HSE gives PdPtSi4 (Fdd2) an energy of mixing from PtSi2 and PdSi2 in the Pnnm structure of 0.794 meV/atom.